cesium niobium iodide (CsNbI$_{6}$) [F$\bar{4}$3m, #216] by a constant relaxation time in r2SCAN with spin-orbit coupling → intrinsic (undoped) thermoelectric power at 600 K 49 uV/K, Seebeck coefficient at 600 K and an electron concentration of 10²¹ cm⁻³ in the constant relaxation time approximation -131 uV/K, Seebeck coefficient at 600 K and a hole concentration of 10²¹ cm⁻³ in the constant relaxation time approximation 141 uV/K
mercury oxide (Hg$_{2}$O) [P2$_{1}$/m, #11], temperature: 600 by a constant relaxation time in r2SCAN with spin-orbit coupling → intrinsic (undoped) thermoelectric power at 600 K -47 uV/K
barium beryllium phosphide (BaBe$_{2}$P$_{2}$) [I4/mmm, #139], temperature: 600 by a constant relaxation time in r2SCAN with spin-orbit coupling → intrinsic (undoped) thermoelectric power at 600 K -45 uV/K
Pm$_{2}$GeBr$_{2}$ [R$\bar{3}$m, #166] by a constant relaxation time in r2SCAN with spin-orbit coupling → intrinsic (undoped) thermoelectric power at 600 K -221 uV/K, constant-relaxation-time thermoelectric power for 10²⁰ electrons/cm³ at 600 K -231 uV/K, CRTA Seebeck coefficient α at a p-type carrier density of 10²⁰ cm⁻³ and 600 K 219 uV/K
Cu$_{2}$ZnSiTe$_{4}$ [Pmm2, #25], temperature: 600 by a constant relaxation time in r2SCAN with spin-orbit coupling → intrinsic (undoped) thermoelectric power at 600 K -26 uV/K
ThOTe [P4/nmm, #129], temperature: 600 by a constant relaxation time in PBEsol with spin-orbit coupling → intrinsic (undoped) thermoelectric power at 600 K -15 uV/K
As$_{2}$Se$_{3}$ [R$\bar{3}$m, #166], temperature: 600 by a constant relaxation time in r2SCAN with spin-orbit coupling → intrinsic (undoped) thermoelectric power at 600 K -35 uV/K
lead telluride (PbTe) [P6$_{3}$/mmc, #194], temperature: 600, bands: hse06 by Boltzmann transport at a constant relaxation time (r2SCAN's bands fitted to HSE06's, with spin-orbit coupling) → intrinsic (undoped) thermoelectric power at 600 K -55 uV/K
Li$_{4}$SrBi$_{2}$ intermetallic [P6$_{3}$/mmc, #194], temperature: 600, bands: hse06 by Boltzmann transport at a constant relaxation time (r2SCAN's bands fitted to HSE06's, with spin-orbit coupling) → intrinsic (undoped) thermoelectric power at 600 K 50 uV/K
Cu$_{2}$SiS$_{3}$ [Imm2, #44], temperature: 600 by a constant relaxation time in r2SCAN with spin-orbit coupling → intrinsic (undoped) thermoelectric power at 600 K -171 uV/K
GaGeTe [R$\bar{3}$m, #166], temperature: 600 by a constant relaxation time in PBEsol with spin-orbit coupling → intrinsic (undoped) thermoelectric power at 600 K -81 uV/K
As$_{2}$TeSe$_{2}$ [R$\bar{3}$m, #166], temperature: 600 by a constant relaxation time in r2SCAN with spin-orbit coupling → intrinsic (undoped) thermoelectric power at 600 K -41 uV/K